DFT results

| Crystal | Space group | Case | Theory | Remark | Result |
|---|---|---|---|---|---|
| NiTe5 | Cmmm | at 1.5 GPa | LDA | - | average volume per atom 26.9 A^3/atom |
| Be2Cd2STe3 | Pmm2 | - | BLYP+D4 | doubtful | average ε∞ 7.729; long-wavelength index of refraction (isotropic average) 2.780 |
| cubic Zr-Pt-Ag compound Zr6PtAg | Pm-3 | - | PBEsol | - | average volume per atom 20.0 A^3/atom |
| tetragonal Pd-Mg-Al compound Pd4Mg3Al | I4/mmm | - | r2SCAN | - | crystallographic density Dx 7.143 g cm⁻³; mean nearest-neighbor separation 2.686 Å; unit-cell edge length a 4.383 Å; cell length c 12.72 Å; average distance from the Mg site to its 14 nearest neighbors 2.896 Å |